Within MACE-MPA-0+D3(BJ) (machine-learned potential), Bi2Sb2S3Te3 (Cm) (remark: without LO-TO splitting) is found to have a highest optical phonon frequency at Γ of 231 cm-1.
Within GGA-PBEsol, AsGa$_2$In$_2$P$_3$ (R3m) (ε_[0001] = +3%, uniaxial) is found to have a strain-induced change in total energy of 7.933 meV/atom and a uniaxial normal stress (compression negative) of 3.670 GPa.